Simulation summary

Calculations on RbSCl3 (P-1) with r2SCAN+rVV10 yield an electron effective mass of 3.20 m0.
With DFT (r2SCAN), we obtain for AcSb5O12 (R-3m) an electron effective mass of 1.40 m0.
Calculations on O₆PuRhZn (P3̄1c) with DFT (r2SCAN) yield an electron effective mass of 6.60 m0.
Calculations on B₁₂MgSi₂ (Pnma) with DFT (r2SCAN) yield an electron effective mass of 0.73 m0.